crystal  symmetry  functional  result
Mg-Ag-Zn-Ga compound MgAg3ZnGa  P2_1/m, no. 11  r2SCAN  closest Ag–Ga contact distance 2.69 Å; closest Ag–Zn contact distance 2.71 Å; closest Mg–Ag contact distance 2.82 Å
Y(SeO3)F  P-1, no. 2  r2SCAN  44 component of the elastic stiffness tensor in Voigt notation 27.6 GPa; 55 component of the elastic stiffness tensor in Voigt notation 11.7 GPa; 66 component of the elastic stiffness tensor in Voigt notation 12.4 GPa; 14 component of the elastic stiffness tensor in Voigt notation -10.0 GPa; 15 component of the elastic stiffness tensor in Voigt notation -6.7 GPa; 16 component of the elastic stiffness tensor in Voigt notation 6.5 GPa
FeO(SO4)  C2/c  r2SCAN+U  bandgap pressure coefficient α_P 20.7 meV/GPa; calculated derivative of the band gap with respect to ln V -1.23 eV; calculated slope of the minimum direct gap vs. ln(V/V_0) -0.97 eV; log-log slope of magnetic moment versus volume 0.36; bulk modulus of elasticity 59.2 GPa
EuPS3  P21/c  r2SCAN  V_zz(Eu) -4.21 ×10²¹ V/m²; η_Q(Eu) 0.55; Eu quadrupolar coupling constant C_Q (absolute value) 92.0 MHz; highest Eu NQR frequency 26.2 MHz; V_zz(P) 0.88 ×10²¹ V/m²; η_Q(P) 0.84